Simulation summary

1. amorphous indium gallium zinc oxide with an atomic ratio of In:Ga:Zn = 1:1:2, Ga atom (bonded to 4 O; 3.32 Å from the defect) at interstitial H (charge +1; as a hydroxyl; nearest metals In at 2.5 Å, Zn at 2.5 Å, Zn at 2.5 Å, Ga at 2.9 Å and In at 3.2 Å): LAK on r2SCAN geometries (remark: such values missed their lab check; a learned potential made the glass; the sign means little, as η is near 1) ⁷¹Ga NMR quadrupolar coupling parameter C_Q 13.4 MHz